Simulation summary

[PBEsol] Sn3MgO4, sheet (remark: doubtful): EA = 2.16 eV
[MS2] rock-salt MgS (space group Fm-3m), (001) surface, 5.2 Å film: EA = 2.18 eV
[LDA] ordered Sn0.5Ge0.5O2 (001) surface (space group P2_1/c), 10.2 Å thin film: EA = 6.63 eV
[HSEsol] Hg2Te3Zn (010) surface (space group Imm2), 13.8 Å thin film: EA = 4.26 eV